According to vdW-DF-C09, double perovskite LiLa2TaO6 (under 6 GPa) (remark: doubtful) has a hole mass (harmonic mean over directions) of 1.440 m_e. According to r2SCAN+SOC, tetragonal ZnZr4In5 (P4/mmm, #123) has an energy of formation of -0.30 eV per atom.